DFT results

formula  space group  case  theory  remark  result
the reaction CoCp(CO)2* → Co(CO)2* + (Cp)* on Co/Si-terminated CoSi(100) precovered with 14.1 Si per nm²  -  1.56 nm² cell  harmonic transition-state theory on RPBE//rev-vdW-DF2  the surface itself rearranges; the barrier may be too high, as the path starts above the reactants' lowest state; DFT didn't follow the whole path; may be too fast, as any rise to the separated fragments isn't counted; the reactant is unbound in this method, so this means little  base-10 logarithm of the forward reaction rate constant in s⁻¹ at 200 °C 12.3; base-10 logarithm of the forward reaction rate constant in s⁻¹ at 300 °C 12.5; base-10 logarithm of the forward reaction rate constant in s⁻¹ at 400 °C 12.7
non-crystalline In–Ga–Zn oxide with [In]:[Ga]:[Zn] = 1:4:1  -  O atom (of a hydroxyl; neighbours Ga at 1.86 Å (which has 4 O), Zn at 2.02 Å (5 O); H at 0.969 Å; 0.97 Å from the defect) at interstitial H (charge +1; as a hydroxyl; nearest metals Ga at 2.3 Å, Zn at 2.5 Å, Ga at 2.5 Å, Ga at 2.5 Å and Zn at 2.8 Å), 1 eV broadening, energy scale calibrated to ZnO's measured peak  LAK with a full core hole on r2SCAN geometries  such values missed their lab check; a learned potential made the glass  O K-edge absorption threshold (taken at a cross-section of 0.25 Mb) 534.05 eV; centroid energy of the O K-edge absorption spectrum between 528 and 548 eV 539.51 eV; O K-edge XAS peak position (1st of 3 peaks) 536.0 eV; E<sub>peak</sub> (O K-edge XAS, 2nd of 3 peaks) 539.5 eV; energy of the 3rd of 3 peaks in the O K-edge XAS spectrum 543.2 eV
regular Si-Si bond with added NH near the interface of Si4O5N2 on Si(001)  -  0.1 Å into the amorphous Si4O5N2 from interface 2  HSE06  one site in one model  spin-only total magnetic moment of the supercell, charge state +1 1 μ_B; Hirshfeld spin on the main spin-bearing atom, Si, q = +1 0.37 μ_B
4H-silicon carbide  -  pair made of sulfur substituting for carbon and silicon on the carbon site, 4H polytype, charge +2, C1 symmetry  r²SCAN  -  ⟨d(Si–Si)⟩ over 4 Si neighbors of the defect Si 2.143 Å; total spin moment m<sub>spin</sub> 0 μ_B
normal spinel magnesium aluminate  -  ruthenium substituting for magnesium  r²SCAN  the spin is unsure  number of unpaired electrons in the -2 charge state 2; m<sub>loc</sub>(Ru), q = +4, PAW-sphere projection 1.09 μ_B; m<sub>loc</sub>(Ru), q = +3, PAW-sphere projection 0.63 μ_B; m<sub>loc</sub>(Ru), q = +1, PAW-sphere projection 3.78 μ_B; m<sub>loc</sub>(Ru), q = 0, PAW-sphere projection 3.23 μ_B; m<sub>loc</sub>(Ru), q = -1, PAW-sphere projection 2.44 μ_B
GaAs (F-43m) with F on 3.12% of the As sites (6.9×10²⁰ cm⁻³)  -  periodic array of neutral dopants, at the undoped r2SCAN lattice, site symmetry mm2, no spin-orbit coupling  r²SCAN  not checked against measurements  E<sub>c</sub>(L) − E<sub>CBM</sub> in the undoped host 0.409 eV; change with doping in the height of the L valley above the conduction band edge -0.125 eV
aqueous cleavage of the Ti-N bond of Ti(NH2)3-NHTi(NH2)3 (a cluster model of a nitrogen-rich nitride of Ti) by acid hydrolysis with H3O⁺  -  3 further explicit waters, etchant at 1 mol/L, hydrolysis  ωB97M-V/C-PCM//B3LYP-D4  this method missed its lab check; the change with temperature is unreliable; the metal has fewer neighbors than in many solids, so may react far more easily than its film; the metal may hold too few waters; ωB97M-V's barriers on metals are below measured ones; forms with a further bridge, which can be much lower, were left out  base-10 logarithm of the per-bond Eyring rate in s⁻¹ at 80 °C and an etchant concentration of 1 mol L⁻¹ 5.5; base-10 logarithm of the per-bond Eyring rate in s⁻¹ at 160 °C and an etchant concentration of 1 mol L⁻¹ 6.8
one W atom on a substrate-free 1H-TaS<sub>2</sub> single layer with an isolated S vacancy in the upper atomic plane of S  -  -  RPBE on rev-vdW-DF2 geometries  not checked against measurements  through-sheet diffusion barrier from the deepest site 2.05 eV
SiH<sub>3</sub> adsorbate on Ru(0001) with a preadsorbed Me-amd density of 3.1 nm⁻²  -  1.59 nm² cell, Me-amd: N,N'-dimethylacetamidinate  optB88-vdW//rev-vdW-DF2  the same calculation in rev-vdW-DF2 missed its lab check on clean surfaces  reaction energy of formation from gaseous SiH<sub>4</sub> and gaseous H<sub>2</sub> -1.80 eV
gaseous GaC8H22N3Si2, the monomer of Ga3(CH2SiMe3)6(N3)3 (CH2SiMe3 has SMILES C[Si](C)(C)[CH2-])  -  from the crystal with space group P-1, 2 formula units per primitive cell  rev-vdW-DF2  -  permanent electric dipole moment (μ) 3.78 D
rutile TiO<sub>2</sub> codoped with 4 Zn_Ti and 8 Ta_Ti per 12 f.u.  -  lowest arrangement found, stress-free, space group P42/mnm  HSE06 on r2SCAN+rVV10 geometries  not checked against measurements  calculated energy gap 4.52 eV
monoclinic hafnium oxide  P2<sub>1</sub>/c  pair made of aluminum substituting for hafnium and a copper interstitial, charge -1, spin 1/2, about C1 symmetry, nucleus: Hf with 7 O at 2.08 to 2.28 Å and 1 Cu at 2.60 Å, 2.6 Å from the atom with the most spin  PBEsol on HSE06 geometries  hardly checked against measurements for such a metal; this charge is never the stable one; the orbital term is left out, and may be large; the isotropic part lacks core polarization  ¹⁷⁷Hf Fermi contact hyperfine interaction 23.6 MHz; ¹⁷⁷Hf anisotropic hyperfine parameter b (A∥ = a + 2b) 7.62 MHz
pristine (111) facet of Au  -  ordered monolayer of the carboxylic acid C13H23F3O2 (R-COOH → RCOO* + ½ H2, R = 12,12,12-trifluorododecyl)  BEEF-vdW on rev-vdW-DF2 geometries  not checked against measurements; without the herringbone reconstruction; a small difference, which magnifies errors  reaction energy per additional molecule as coverage goes from 3.43 to 3.92 nm⁻² (negative if favourable) 0.1 eV; reaction energy per additional molecule as coverage goes from 3.92 to 4.58 nm⁻² (negative if favourable) -0.4 eV
alpha-quartz silica  P3<sub>2</sub>21  osmium substituting for silicon, charge -1, spin 3/2, about C2 symmetry, nucleus: Os with 4 O at 1.93 to 1.94 Å, part of the defect and with the most spin  DD-PBE0 on HSE06 geometries  transition-metal guests' couplings missed their lab check; much of the isotropic part may be the PAW potential's error; the PAW potential made test molecules' isotropic parts too large; the orbital term is left out, and may be large; the isotropic part lacks core polarization  ¹⁸⁹Os isotropic hyperfine coupling constant -463 MHz
diamond(111) with complete H termination of the top C atoms, one H each  -  ordered monolayer of the alkene C20H40 (C-H* + R-CH=CH2 → C-CH2CH2R*, R = octadecyl)  rev-vdW-DF2  this kind of calculation missed its lab check  most favourable monolayer density in terms of energy per molecule (of 3.65, 4.56 and 5.21) 4.56 molecules/nm²
HZO  Pc  pair made of a hydrogen interstitial and a hydrogen interstitial, polar orthorhombic phase, Hf and Zr in alternate (001) planes, charge -2, C1 symmetry, local vibrational mode: the 3rd highest of 6  r²SCAN  -  E<sub>kin</sub>(atom)/E<sub>kin</sub>(mode) for the defect H farther from its nearest Zr 0.94; E<sub>kin</sub>(atom)/E<sub>kin</sub>(mode) for the defect H closer to its nearest Zr 0.03